BNi6Sc2 [Fm-3m, cubic] | r²SCAN (remark: the magnetic order is undecided) | largest atom-resolved magnetic moment: 0.15 μ_B | magnetization: 0.09 T | magnitude of the spin polarisation of the Fermi-level density of states: 48 % | energy gain of the FM state over the most stable alternative spin configuration: 3 meV per magnetic atom